First-principles data

According to WC, a Zr-for-Bi substitution in Bi2Al4O9 (space group Pbam) (1 of 4 replaced) (remark: doubtful: it includes the strain energy of another functional's geometry) has an energy of substitution of -3.62 eV. At the r2SCAN+rVV10 level, an O-for-S substitution in stannite-type copper zinc germanium sulfide (1 of 16 replaced) shows an energy of substitution of -0.58 eV.